Calculated properties

diamond-cubic Ge (space group Fd-3m), C on Ge's site next to interstitial H, in its lowest form at each charge
functional: DFT-HSE06
lowest eigenvalue of the elastic dipole tensor in charge state 0 (positive for lattice expansion): -10.0 eV
middle principal value of the elastic dipole tensor Pij at q = 0 (positive = expands the crystal): -10.0 eV
maximum eigenvalue of the elastic dipole tensor Pij for q = 0 (positive = expansive): 5.6 eV